Computed values

Compound & Case & Method & Remark & ⁶⁷Zn quadrupole coupling C_Q (eQV_zz/h) [MHz] \\
\hline
amorphous Ga-Zn oxide (Ga:Zn = 1:2) & Zn atom (bonded to 4 O; 2.50 Å from the defect) at interstitial H (charge -1; as a hydroxyl; nearest metals Ga at 2.4 Å, Zn at 2.5 Å, Zn at 2.5 Å, Zn at 2.7 Å and Zn at 2.7 Å) & HSE06 on r2SCAN geometries & such values missed their lab check; a learned potential made the glass; metals trap two of the electrons, and in HSE06 such forms are almost never as stable as charge +1; includes a lasting rearrangement of the glass & 15.4 \\
amorphous mixed oxide of indium, gallium and zinc in the atomic proportions 3:1:2 & Zn atom (bonded to 4 O; 3.83 Å from the defect) at interstitial H (charge +1; as a hydroxyl; nearest metals In at 2.5 Å, Ga at 2.5 Å, In at 2.6 Å, In at 2.7 Å and Zn at 2.8 Å) & HSE06 on r2SCAN geometries & such values missed their lab check; a learned potential made the glass; the sign means little, as η is near 1 & -18.9 \\
amorphous InZnO_x (In/Zn = 1/2) & Zn atom (bonded to 5 O at 1.94 to 2.45 Å), melt-quench model no. 3, without defects & LAK on r2SCAN geometries & such values missed their lab check; a learned potential made the glass & -12.3 \\
amorphous InZnO_x (In/Zn = 1/3) & Zn atom (bonded to 5 O; 3.39 Å from the defect) at an O vacancy holding one H (charge +1; as H on metal; the missing O was bonded to 1 In and 3 Zn; nearest metals Zn at 1.8 Å, In at 2.1 Å, Zn at 2.5 Å, Zn at 2.6 Å and Zn at 2.9 Å) & HSE06 on r2SCAN geometries & such values missed their lab check; a learned potential made the glass; the sign means little, as η is near 1 & -20.9 \\